Simulation summary

amorphous Zn0.3Sn0.28In0.24Ga0.18O1.49
functional: DFT (r2SCAN)
remark: a learned potential made the glass
static dielectric constant: 15.1